Task: estimate the PET-MAD-S 1.6 (machine-learned potential) result for Au replacing In (Au$_\text{In}$) (4-fold site) in MgLa$_{2}$Zn$_{4}$In$_{3}$ (space group C222) (1 of 9 replaced).
Answer: substitution energy -0.1 eV

Task: estimate the OFR2 result for Pb replacing Al (Pb$_\text{Al}$) in MoSi2-type Au$_{2}$Al (1 of 9 replaced) (remark: doubtful: it includes the strain energy of another functional's geometry).
Answer: substitution energy 2.1 eV

Task: estimate the r2SCAN result for O replacing B (O$_\text{B}$) in niobium diboride (space group P-3m1) (1 of 36 replaced).
Answer: substitution energy 0.9 eV

Task: estimate the PBEsol result for P substituting for Se (site 3 of 3) in CdZn2Se3 (space group Cc) (1 in 18).
Answer: substitution energy 2.0 eV

Task: estimate the r2SCAN result for Br substituting for Se in MgCd3SeTe3 (space group Amm2) (1 in 4).
Answer: substitution energy 0.8 eV

Task: estimate the LDA result for Se replacing N (Se$_\text{N}$) (site 6 of 6) in HfZr$_{4}$TiN$_{6}$ (space group P4mm) (1 of 24 replaced) (remark: doubtful: it includes the strain energy of another functional's geometry).
Answer: substitution energy 5.8 eV

Task: estimate the HSE06 result for Zn replacing Mg (Zn$_\text{Mg}$) in AlB2-type magnesium diboride (space group P6/mmm) (1 of 24 replaced) (remark: doubtful: it includes the strain energy of another functional's geometry).
Answer: substitution energy 1.2 eV

Q: What does SevenNet-0 (machine-learned potential) give for Pb replacing Zn (Pb$_\text{Zn}$) (site 1 of 2) in black zinc diphosphide (1 of 16 replaced)?
A: The substitution energy is 1.6 eV.

Q: What does r2SCAN+D3(BJ) give for Ta substituting for Hf (site 3 of 4) in Hf4SSe3Te4 (space group Pm) (1 in 8)?
A: The substitution energy is 2.3 eV.

Task: estimate the SevenNet-0+D3(BJ) (machine-learned potential) result for I replacing Te (I$_\text{Te}$) (next to 2 Cd and 2 Mg) in MgCd$_{2}$STe$_{2}$ (space group Cm) (1 of 12 replaced).
Answer: substitution energy -0.7 eV

Task: estimate the PET-OMat-S (machine-learned potential) result for Co replacing Si (Co$_\text{Si}$) in Si$_{2}$GeSn (space group Fmm2) (1 of 16 replaced).
Answer: substitution energy 1.1 eV

Task: estimate the rev-vdW-DF2 result for Ta replacing Zr (Ta$_\text{Zr}$) (next to 4 Al, 4 Pd and 4 Zr) in Zr$_{3}$Pd$_{2}$Al (space group P4/mmm) (1 of 12 replaced) (remark: doubtful: it includes the strain energy of another functional's geometry).
Answer: substitution energy 0.8 eV